compound; space group; method; result
MoIr5Pt3 intermetallic; Imm2, orthorhombic; r²SCAN; "shear modulus 171 GPa; Young's modulus of elasticity 436 GPa"
CoMnScSbO6; R3, rhombohedral; r²SCAN; volume 11 Å^3/atom
cesium scandium telluride (CsScTe2); C2/c, monoclinic; r²SCAN; theoretical VBM–CBM gap 2.1 eV
VO(PO4); P4/n, tetragonal; HSE; theoretical VBM–CBM gap 3.6 eV